DFT results

| Formula | Space group | Case | Functional | Average volume per atom [Å^3/atom] |
|---|---|---|---|---|
| In2AsP | P-4m2, no. 115 | biaxially strained by +2.4% in the (001) plane | GFN1-xTB (tight binding) | 27.6 |